When CaIrNiSi$_{2}$ in I-4m2 is calculated with r²SCAN, the density of states at the Fermi energy including spin-orbit interaction is 0.43 per eV per atom and the E$_{coh}$ (SOC) is 5.28 eV per atom.